Simulation summary

r²SCAN run on Pb2ScUS6 (space group P21/c) finished: ΔE_f = -1.36 eV/atom